(0 1 0) orthorhombic MgBeSiO$_4$ surface (No. 62) by r²SCAN → surface energy 1.6 J/m2
monoclinic Zn$_2$HfTiN$_4$ (No. 7) by GGA-PBEsol → calculated band gap 1.5 eV
orthorhombic Pd$_2$Cu$_2$H$_3$ (No. 65) by GGA-PBEsol → net moment 0.0 μB/atom
(0 4 1) orthorhombic YGe$_2$Si surface (No. 63) by r2SCAN+rVV10 → surface energy 1.1 J/m2
rhombohedral LiSr$_3$CeMgCd$_4$As$_7$ (No. 160) by r²SCAN → energy of formation -1.0 eV/atom
monoclinic CaCo$_2$GeO$_6$ (No. 12) by HSE → calculated band gap 4.8 eV
tetragonal Ir$_6$Ga$_2$B (No. 87) by r2SCAN+rVV10 → shear modulus 81 GPa, Young's modulus 224 GPa
MgTi2WN4 (P63/mmc) by r²SCAN → bulk modulus 248 GPa
tetragonal Pt$_2$AlSi$_3$ (No. 115) by r²SCAN → net moment 0.0 μB/atom
ZnO (P42/mnm), temperature: 300 by Boltzmann equation in PET-MAD, on a structure that the potential relaxed and DFT didn't → mean lattice thermal conductivity at 300 K by the Boltzmann equation in a learned potential 28.67 W/(m K), lattice thermal conductivity in its best direction at 300 K by the Boltzmann equation in a learned potential 33.49 W/(m K), lattice thermal conductivity in its worst direction at 300 K by the Boltzmann equation in a learned potential 26.25 W/(m K), ratio of the best direction's lattice thermal conductivity to the worst's at 300 K by the Boltzmann equation in a learned potential 1.28, mean lattice thermal conductivity with one isotope of each element at 300 K by the Boltzmann equation in a learned potential 30.83 W/(m K), mean width of the phonons, as a share of their frequency, at 300 K by the Boltzmann equation in a learned potential 1.41 %; vs measured: ZnO (P63mc): thermal conductivity 60 W/(m K) (ceramic, 298 K, 0.5% porosity)
cubic Bi$_{13}$O$_{20}$ (No. 197) by HSE → calculated band gap 1.5 eV
orthorhombic BaTe$_2$O$_6$ (No. 63) by r2SCAN+rVV10 → volume 14 Å³/atom
CrB-type niobium monoboride (No. 63) by r²SCAN → energy of formation -0.9 eV/atom
Cs4Pd (I4/mmm) by r2SCAN+rVV10 → density 2.60 g/cm³, energy above competing phases 111 meV/atom, cohesive energy 1.41 eV/atom, states at Fermi level 0.79 per eV per atom
tetragonal Zn$_3$SiP$_2$Se$_2$ (No. 115), temperature: 300 by r2SCAN+rVV10 → lattice thermal conductivity in its best direction at 300 K by the Boltzmann equation in r2SCAN 17.62 W/(m K), mean lattice thermal conductivity with one isotope of each element at 300 K by the Boltzmann equation in r2SCAN 16.17 W/(m K), share of the heat-carrying phonons' scattering that is by four-phonon collisions at 300 K by the Boltzmann equation in r2SCAN 9.8 %, free path beyond which half of the heat is carried at 300 K by the Boltzmann equation in r2SCAN 236.7 nm, lattice thermal conductivity along a at 300 K by the Boltzmann equation in r2SCAN 17.62 W/(m K), lattice thermal conductivity along b at 300 K by the Boltzmann equation in r2SCAN 17.62 W/(m K)
hexagonal Mg$_6$GaGe$_2$ (No. 189) by r2SCAN, for the best-conducting or the mean polarisation (remark: above a zero of ε1 at 1.26 eV that is too damped to count) → energy of the lowest plasmon for the best-conducting or the mean polarisation 13.54 eV